CaY4Pt5(101) slab in P4/mmm, 13.5 Å film; SOGGA; E_vac − EF: 3.63 eV
Sc5S2 in C2/c, (100) surface, 14.5 Å film; DFT-HSE06; E_vac − EF: 3.46 eV